DFT results

ordered WS1.5Te0.5 in Pmn21, no. 31, nanosheet, 2 layers; LDA (remark: doubtful); IP: 5.9 eV
Zn2SSe in P3m1, (11-20) surface, 5.8 Å film; HSE06@PBE; IP: 6.8 eV